Simulation summary

formula & symmetry & method & calculated direct band gap [eV] & calculated fundamental gap including spin–orbit effects [eV] & calculated spin-orbit-corrected direct band-gap energy [eV] \\
\hline
BaSr2PbF8 & I4/mmm & HSE06 & 6.97 & 6.20 & 6.32 \\